DFT results

According to DFT-r2SCAN, Ca2Ir2Zn3Ga [Cm] has a calcium 3d density of states at the Fermi energy per eV per calcium atom of 0.26, an iridium 5d density of states at the Fermi energy per eV per iridium atom of 0.39, a zinc 3d density of states at the Fermi energy per eV per zinc atom of 0.010, a gallium 4s density of states at the Fermi energy per eV per gallium atom of 0.062 and a gallium 4p density of states at the Fermi energy per eV per gallium atom of 0.43.